Calculated properties

monoclinic HfO2 (P21/c), N on O's site next to N on O's site, charge +3, spin 1/2, on the O site with 3 Hf at a mean 2.08 Å and the O site with 3 Hf at a mean 2.08 Å, about C1 symmetry, nucleus: O with 4 Hf at 2.14 to 2.26 Å, 2.98 Å from the atom with the most spin by DD-PBE0 on HSE06 geometries => isotropic ¹⁷O hyperfine constant A_iso -2.76 MHz, ¹⁷O dipolar hyperfine coupling T (A∥ = a_iso + 2T) -2.17 MHz, ¹⁷O NQCC -0.53 MHz, ∫(ρ↑ − ρ↓) dV over the atom's Voronoi cell 0.013 electrons
alpha-quartz SiO2 (P3221), Sc on Si's site, charge +1, spin 1, about C1 symmetry, nucleus: O with 1 Si at 1.60 Å and 1 Sc at 1.90 Å, 2.75 Å from the atom with the most spin by PBEsol on HSE06 geometries (remark: a lower, rearranged state exists) => isotropic ¹⁷O hyperfine constant A_iso -12.6 MHz, ¹⁷O dipolar hyperfine coupling T (A∥ = a_iso + 2T) -7.14 MHz, ¹⁷O NQCC -2.14 MHz, ∫(ρ↑ − ρ↓) dV over the atom's Voronoi cell 0.098 electrons
sapphire (Al2O3), complex formed by a vacancy on the aluminum sublattice and chlorine incorporated on the oxygen sublattice, charge +1, spin 1/2, about C1 symmetry, nucleus: O with 4 Al at 1.87 to 2.00 Å, 2.33 Å from the atom with the most spin by DD-PBE0 on HSE06 geometries (remark: the ground state is unsure) => isotropic ¹⁷O hyperfine constant A_iso -16.7 MHz, ¹⁷O dipolar hyperfine coupling T (A∥ = a_iso + 2T) -11.3 MHz, ¹⁷O NQCC 2.31 MHz, ∫(ρ↑ − ρ↓) dV over the atom's Voronoi cell 0.061 electrons